DFT results

- hexagonal Ba<sub>3</sub>GaN<sub>3</sub>(0001) (space group P6<sub>3</sub>/m), 8.5 Å film: PBE0@PBE calculated VBM–CBM gap 2.16 eV
- monoclinic Ti<sub>4</sub>Ni<sub>4</sub>Si<sub>3</sub>Ge (space group Pm): PBE calculated VBM–CBM gap 0.00 eV
- orthorhombic In<sub>2</sub>AlP<sub>2</sub>Sb (space group Imm2): PBE0@PBE calculated VBM–CBM gap 1.67 eV
- TiNbInC (space group P-6m2): PBEsol calculated VBM–CBM gap 0.00 eV